Calculated properties

According to r2SCAN+rVV10, Ge4TeSe3 in R3m (elements: metals) has a lowest formation energy of an A$_B$ + B$_A$ antisite defect pair of 1.19 eV.

At the r2SCAN level, ErAl$_2$Si$_2$ in P$\bar{3}$m1 shows a lowest formation energy of an A$_B$ + B$_A$ antisite defect pair of 1.47 eV.

At the r2SCAN level, orthorhombic iron disilicide shows a lowest formation energy of an A$_B$ + B$_A$ antisite defect pair of 3.73 eV.

According to r2SCAN, Zr$_4$MnBi$_2$ in I4/mcm has a lowest formation energy of an A$_B$ + B$_A$ antisite defect pair of 2.70 eV.

At the r2SCAN level, ThCo$_2$Sn$_2$ in P4/nmm (remark: another defect is cheaper) shows a lowest formation energy of an A$_B$ + B$_A$ antisite defect pair of 1.09 eV.

According to r2SCAN, Ba$_2$CdAs$_2$ in Ibam (elements: metals) (remark: another defect is cheaper) has a lowest formation energy of an A$_B$ + B$_A$ antisite defect pair of 2.48 eV.

According to r2SCAN, Cu$_2$SnSe$_2$S in Cmc2$_1$ has a lowest formation energy of an A$_B$ + B$_A$ antisite defect pair of 1.09 eV.

At the r2SCAN level, τ-boride Hf$_2$Ni$_{21}$B$_6$ shows a lowest formation energy of an A$_B$ + B$_A$ antisite defect pair of 0.91 eV.

According to r2SCAN, Tc$_3$Si in P4/mmm has a lowest formation energy of an A$_B$ + B$_A$ antisite defect pair of 1.00 eV.

According to r2SCAN, Fe$_6$CoSi in R$\bar{3}$m (elements: metals) has a lowest formation energy of an A$_B$ + B$_A$ antisite defect pair of 0.01 eV.

According to r2SCAN, MnCoAl$_5$ in P4/mmm has a lowest formation energy of an A$_B$ + B$_A$ antisite defect pair of 0.77 eV.

According to HSE06, Sc$_2$TeO$_6$ (scandium tellurate) in P321 has a lowest formation energy of an A$_B$ + B$_A$ antisite defect pair of 2.63 eV.

According to r2SCAN, ThOTe in P4/nmm (remark: another defect is cheaper) has a lowest formation energy of an A$_B$ + B$_A$ antisite defect pair of 8.10 eV.

According to r2SCAN, LaAl in Cmcm has a lowest formation energy of an A$_B$ + B$_A$ antisite defect pair of 2.10 eV.

According to r2SCAN, Cu2SnSeS2 in Cmc21 has a lowest formation energy of an A$_B$ + B$_A$ antisite defect pair of 1.25 eV.

At the r2SCAN level, BaAg in Pnma (remark: another defect is cheaper) shows a lowest formation energy of an A$_B$ + B$_A$ antisite defect pair of 2.55 eV.

At the HSE06 level, Ag$_2$HgGeSe$_2$S$_2$ in C2 shows a lowest formation energy of an A$_B$ + B$_A$ antisite defect pair of 0.16 eV.

According to r2SCAN, Zr$_2$FeGa$_8$ in P4/mmm has a lowest formation energy of an A$_B$ + B$_A$ antisite defect pair of 1.70 eV.

According to r2SCAN, Pd$_2$Ga in Pnma has a lowest formation energy of an A$_B$ + B$_A$ antisite defect pair of 1.88 eV.

According to r2SCAN, CoPt$_5$ in P4/mmm has a lowest formation energy of an A$_B$ + B$_A$ antisite defect pair of -0.47 eV.

At the r2SCAN level, TiFeCoSi in F$\bar{4}$3m shows a lowest formation energy of an A$_B$ + B$_A$ antisite defect pair of -0.02 eV.

According to r2SCAN, NaZnP in P4/nmm has a lowest formation energy of an A$_B$ + B$_A$ antisite defect pair of 2.23 eV.

At the r2SCAN+rVV10 level, MgBe2Te3 in Cmc21 (elements: metals) shows a lowest formation energy of an A$_B$ + B$_A$ antisite defect pair of 0.45 eV.

At the r2SCAN level, MnCo$_2$Al$_4$ in R$\bar{3}$m (elements: metals) shows a lowest formation energy of an A$_B$ + B$_A$ antisite defect pair of 1.25 eV.

At the r2SCAN level, NiGe2 in Cmce shows a lowest formation energy of an A$_B$ + B$_A$ antisite defect pair of 1.67 eV.

At the r2SCAN level, half-Heusler HoNiBi (remark: another defect is cheaper) shows a lowest formation energy of an A$_B$ + B$_A$ antisite defect pair of 5.98 eV.

At the r2SCAN level, CaCu$_2$SnSe$_4$ in I$\bar{4}$ shows a lowest formation energy of an A$_B$ + B$_A$ antisite defect pair of -0.01 eV.

At the r2SCAN+rVV10 level, Cu$_2$MnTe$_2$ in F$\bar{4}$3m shows a lowest formation energy of an A$_B$ + B$_A$ antisite defect pair of 0.31 eV.

According to r2SCAN, Ag$_2$MgSiS$_4$ in Pc (elements: metals) has a lowest formation energy of an A$_B$ + B$_A$ antisite defect pair of 0.33 eV.

At the r2SCAN+rVV10 level, Sc$_2$GaTe in Cmcm shows a lowest formation energy of an A$_B$ + B$_A$ antisite defect pair of 1.24 eV.

At the r2SCAN level, Cu$_2$CdSiSeS$_3$ in Cm shows a lowest formation energy of an A$_B$ + B$_A$ antisite defect pair of 0.43 eV.

According to r2SCAN, Ba$_2$MnZn$_2$As$_2$O$_2$ in I4/mmm has a lowest formation energy of an A$_B$ + B$_A$ antisite defect pair of 0.53 eV.